First-principles data

Q: What does RPBE give for La2FeAlO6 (space group P4/mmm) (at 3 GPa)?
A: The N(E) within ~0.2 eV of EF is 0.279 states/eV per atom and the near-EF spin polarization is -55.27 %.

Q: What does PBE+D3(BJ) give for SbVSe4 (space group P-6m2)?
A: The N(E) within ~0.2 eV of EF is 0.413 states/eV per atom, the near-EF spin polarization is -21.19 % and the largest local magnetic moment (spin contribution) is 0.943 Bohr magnetons.

Q: What does LAK give for SnAuCuAg (space group No. 216)?
A: The N(E) within ~0.2 eV of EF is 0.220 states/eV per atom and the mean magnitude of the group velocity on the Fermi surface is 12.00 10⁵ m/s.

Task: estimate the MS2 result for Ni2ScSi2 (space group No. 139).
Answer: N(E) within ~0.2 eV of EF 0.700 states/eV per atom

Task: estimate the PBE result for ordered W0.8Mo0.2 (space group No. 87).
Answer: N(E) within ~0.2 eV of EF 0.485 states/eV per atom, orientationally averaged unscreened plasma frequency 7.267 eV, intraband plasma frequency ωp (E ∥ ab) 7.257 eV, unscreened plasma frequency along c 7.286 eV, ρ0λ averaged over transport directions 8.282 10⁻¹⁶ Ω m² and ρλ figure of merit for basal-plane transport 8.262 10⁻¹⁶ Ω m²

Task: estimate the PBE result for beta1-ZnNi.
Answer: N(E) within ~0.2 eV of EF 0.296 states/eV per atom and mean magnitude of the group velocity on the Fermi surface 7.784 10⁵ m/s

Q: What does r²SCAN+rVV10 give for TiTaHfO6 (space group No. 44) (remark: doubtful: the run may have ended in a false, metastable or unconverged electronic or spin state)?
A: The N(E) within ~0.2 eV of EF is 0.507 states/eV per atom.

Q: What does rev-vdW-DF2 give for ordered PtS0.5Se0.5Te (space group No. 6) (ε_biax = -1% in the (001) plane)?
A: The N(E) within ~0.2 eV of EF is 0.324 states/eV per atom, the strain energy is 1.797 meV per atom and the direction-averaged in-plane stress σip (positive for tension) is -1.176 GPa.

Task: estimate the revPBE result for a freestanding sheet of NiSBr.
Answer: N(E) within ~0.2 eV of EF 0.681 states/eV per atom

Q: What does PBE give for CuCo (space group No. 12)?
A: The N(E) within ~0.2 eV of EF is 0.921 states/eV per atom, the near-EF spin polarization is -63.09 % and the largest local magnetic moment (spin contribution) is 1.653 Bohr magnetons.

Q: What does rSCAN give for B2 RhAl (space group Pm-3m) (at 3 GPa)?
A: The N(E) within ~0.2 eV of EF is 0.249 states/eV per atom and the mean magnitude of the group velocity on the Fermi surface is 6.115 10⁵ m/s.

Q: What does SCAN give for HgNa3 (space group No. 225) (under an applied pressure of 6 GPa)?
A: The N(E) within ~0.2 eV of EF is 0.396 states/eV per atom and the mean magnitude of the group velocity on the Fermi surface is 8.038 10⁵ m/s.

Task: estimate the PBE result for Zn2CuNi (space group No. 47).
Answer: N(E) within ~0.2 eV of EF 0.411 states/eV per atom, mean magnitude of the group velocity on the Fermi surface 6.561 10⁵ m/s, Hill shear modulus 41.55 GPa, polycrystalline Young's modulus (Hill) 112.6 GPa, Voigt-Reuss-Hill Poisson ratio ν_VRH 0.355 and longitudinal sound velocity vl (polycrystalline) 4.700 km s⁻¹

Task: estimate the PBE result for Pt6FeMn (space group No. 123) (ε_biax = +0.8% in the (100) plane).
Answer: N(E) within ~0.2 eV of EF 0.808 states/eV per atom, near-EF spin polarization 2.84 % and largest local magnetic moment (spin contribution) 3.808 Bohr magnetons

Task: estimate the PBE result for Pb2CGe (space group No. 115).
Answer: N(E) within ~0.2 eV of EF 0.313 states/eV per atom

Task: estimate the TPSS result for NiIrRuSi6 (space group No. 107).
Answer: N(E) within ~0.2 eV of EF 0.410 states/eV per atom

Task: estimate the PW91 result for SnKPBr2 (space group No. 187) (remark: doubtful).
Answer: N(E) within ~0.2 eV of EF 0.917 states/eV per atom

Task: estimate the r²SCAN+rVV10 result for MoCrN2 (space group No. 156).
Answer: N(E) within ~0.2 eV of EF 0.498 states/eV per atom, near-EF spin polarization 35.92 % and largest local magnetic moment (spin contribution) 2.031 Bohr magnetons

Task: estimate the rev-vdW-DF2 result for ReSnS4 (space group No. 187).
Answer: N(E) within ~0.2 eV of EF 0.384 states/eV per atom

Q: What does AM05 give for Co3NiSi4 (space group R3) (+2.4% uniaxial strain along [0001])?
A: The N(E) within ~0.2 eV of EF is 0.408 states/eV per atom, the strain energy is 5.965 meV per atom and the uniaxial stress (+ tensile, − compressive) is 7.383 GPa.

Q: What does PBEsol give for IrCo2Si6 (space group No. 164)?
A: The N(E) within ~0.2 eV of EF is 0.319 states/eV per atom.

Task: estimate the LDA result for ordered Si0.5Ge0.125Sn0.375 (space group No. 8) (ε_biax = -1.2% in the (001) plane).
Answer: N(E) within ~0.2 eV of EF 0.044 states/eV per atom

Task: estimate the LDA result for Ga4N (space group No. 221).
Answer: N(E) within ~0.2 eV of EF 0.474 states/eV per atom

Task: estimate the PBEsol result for AlGeSiO6 (space group No. 3) (ε_biax = +1.6% in the (001) plane).
Answer: N(E) within ~0.2 eV of EF 0.744 states/eV per atom

Task: estimate the PBEsol result for RhCo (space group R-3m) (at 12 GPa).
Answer: N(E) within ~0.2 eV of EF 1.531 states/eV per atom, mean magnitude of the group velocity on the Fermi surface 3.680 10⁵ m/s, near-EF spin polarization -4.39 % and largest local magnetic moment (spin contribution) 1.527 Bohr magnetons

Q: What does MS2 give for HfWCN (space group No. 160)?
A: The N(E) within ~0.2 eV of EF is 0.294 states/eV per atom and the mean magnitude of the group velocity on the Fermi surface is 6.861 10⁵ m/s.

Task: estimate the PBEsol result for ScInAl2As4 (space group I4/mmm).
Answer: N(E) within ~0.2 eV of EF 0.388 states/eV per atom

Q: What does LDA give for KC8 (space group No. 191) (lattice fixed to that of RbC8)?
A: The N(E) within ~0.2 eV of EF is 0.251 states/eV per atom.

Q: What does MS2 give for Ru (under an applied pressure of 2.5 GPa)?
A: The N(E) within ~0.2 eV of EF is 0.772 states/eV per atom and the mean magnitude of the group velocity on the Fermi surface is 6.676 10⁵ m/s.

Task: estimate the PBE result for Cu3Pt (space group No. 166).
Answer: N(E) within ~0.2 eV of EF 0.341 states/eV per atom and mean magnitude of the group velocity on the Fermi surface 8.538 10⁵ m/s

Task: estimate the PBE result for MnSe (space group P63/mmc) (+1.2% biaxial strain in the (11-20) plane) (remark: not the ground state).
Answer: N(E) within ~0.2 eV of EF 0.726 states/eV per atom, mean magnitude of the group velocity on the Fermi surface 3.895 10⁵ m/s, near-EF spin polarization -2.35 % and largest local magnetic moment (spin contribution) 3.712 Bohr magnetons

Task: estimate the PBE result for NiPtGeSi (space group No. 6) (under uniaxial strain of -0.75% in the [010] direction).
Answer: N(E) within ~0.2 eV of EF 0.324 states/eV per atom, strain energy 0.224 meV per atom and uniaxial stress (+ tensile, − compressive) -0.435 GPa